{"formula": "pair of bare W(110) and, as its reference, amorphous SiO2 with 4.1 OH/nm²", "case": "initial uptake of HfCl4 after the inhibitor butyltrihydroxysilane (100 Pa; a layer with a one-molecule gap in each cell wherever it stays), P_prec = 10 Pa", "xc": "transition-state theory on optB88-vdW//r2SCAN+rVV10 (no better than guessing on published processes)", "remark": "r2SCAN+rVV10 missed its lab check on sticking probabilities; first steps on ideal surfaces, not a film's selectivity; one patch of a glass that a learned potential made; the slab has a lower form; this approach missed its lab check on selectivity; uptake on SiO2 may be too high; uptake on W(110) is rough", "log10 of the uptake rate on W(110) over that on SiO2 (250 °C)": -6.9, "log10 of the uptake rate on W(110) over that on SiO2 (350 °C)": -6.7}